[r2SCAN+rVV10] Si0.5Ge0.5(100)-(2×1), with one H on each dimer atom, etch step (*Si)GeF3 + HF(g) + H2O(g) → *SiH + GeF4(g) + H2O(g) (HF breaking the last Ge-Si back bond, with H2O as the proton's relay; once the site has reacted with 2 HF), at the Ge that starts bonded to F at 1.73, F at 1.75, F at 1.75 and Si at 2.39 Å, whose 2.39 Å bond breaks, 1.22 nm² cell (remark: one random arrangement of the alloy): lower bound on the magnitude of the TS imaginary frequency = 1097 cm⁻¹
[r2SCAN+rVV10] (0001) surface of α-Al₂O₃, hydroxylated with 15.3 bridging OH per nm², reaction O-H* + P(NMe2)3 → O-P(NMe2)2* + HNMe2 (first ligand exchange), 1.37 nm² cell (remark: so low a frequency is only rough): lower bound on the magnitude of the TS imaginary frequency = 102 cm⁻¹
[r2SCAN+rVV10] amorphous SiO₂ surface with 4.1 OH groups per square nanometer, reaction O-SiH2Me* + H2O → O-SiHMe(OH)* + H2 (co-reactant's ligand exchange; following O-H* + SiH3Me → O-SiH2Me* + H2; the grafted Si is bonded to one O of the surface), 1.45 nm² cell (remark: one patch of a glass that a learned potential made): lower bound on the magnitude of the TS imaginary frequency = 803 cm⁻¹
[r2SCAN+rVV10] Ge(111) with a single hydrogen atom chemisorbed on each first-layer germanium atom, etch step (*Ge)GeH(OH)2 + H2O(g) → *GeH + GeH(OH)3(g) (H2O breaking the last Ge-Ge back bond), 1.25 nm² cell (remark: so low a frequency is only rough): lower bound on the magnitude of the TS imaginary frequency = 120 cm⁻¹
[r2SCAN+rVV10] Si(100)-(2×1), with one H on each dimer atom, reaction Si-H* + B(OiPr)3 → Si-B(OiPr)2* + iPrOH (ligand exchange on a hydrogen-ended surface), 1.18 nm² cell (remark: so low a frequency is only rough): lower bound on the magnitude of the TS imaginary frequency = 152 cm⁻¹